First-principles data

Q: What does transition-state theory on ωB97M-V//r2SCAN+rVV10 give for the reaction WF6 → WF5* + F* at a full inhibitor layer of acetic acid (bound by AcOH + OH* → C2H3O2* + H2O; 3.4 per nm²), less one molecule per cell, on amorphous SiO2 with 4.1 OH per nm² (1.45 nm² cell, gas at 10 Pa) (remark: not checked against measurements; one patch of a glass that a learned potential made; the product can fall back, so it assumes a further step that takes 1 s; the slab has a lower form; with estimated vibrations)?
A: The log₁₀ of the net reaction rate per surface site (s⁻¹) at 250 °C, side reactions ignored is -12.5, the log₁₀ of the net reaction rate per surface site (s⁻¹) at 400 °C, side reactions ignored is -12.9 and the log₁₀ of the net reaction rate per surface site (s⁻¹) at 550 °C, side reactions ignored is -13.1.

Q: What does transition-state theory on rev-vdW-DF2//r2SCAN+rVV10 give for the reaction O-H* + Ru(tmm)(CO)3 → O-Ru(CO)3(tmm·H)* (Ru(tmm)(CO)3 = tricarbonyl(trimethylenemethane)ruthenium) at a full inhibitor layer of (dimethylamino)trimethylsilane (bound by SiMe3(NMe2) + H* → SiC3H9* + C2H7N; 2.0 per nm²), less one molecule per cell, on β-Si3N4(0001) with 6.0 OH and 6.0 NH per nm² (1.50 nm² cell, gas at 10 Pa) (remark: not checked against measurements; the product can fall back, so it assumes a further step that takes 1 s; the slab has a lower form; with estimated vibrations)?
A: The log₁₀ of the net reaction rate per surface site (s⁻¹) at 150 °C, side reactions ignored is -10.6, the log₁₀ of the net reaction rate per surface site (s⁻¹) at 250 °C, side reactions ignored is -11.1 and the log₁₀ of the net reaction rate per surface site (s⁻¹) at 350 °C, side reactions ignored is -11.5.

Q: What does transition-state theory on r2SCAN+rVV10 give for the reaction Hf(OtBu)4 → C16H35HfO4* + H* (by C-H scission; Hf(OtBu)4 = tetrakis(tert-butoxo)hafnium) at a full inhibitor layer of (dimethylamino)trimethylsilane (bound by SiMe3(NMe2) → SiC5H14N* + ½ H2; 1.9 per nm²) on Ru (0001), bare (1.57 nm² cell, gas at 10 Pa) (remark: not checked against measurements; an unconfirmed saddle; assumes that the H is carried off; the inhibitors move aside, over an unknown barrier; with estimated vibrations)?
A: The log₁₀ of the net reaction rate per surface site (s⁻¹) at 150 °C, side reactions ignored is -9.5, the log₁₀ of the net reaction rate per surface site (s⁻¹) at 250 °C, side reactions ignored is -8.8 and the log₁₀ of the net reaction rate per surface site (s⁻¹) at 350 °C, side reactions ignored is -8.3.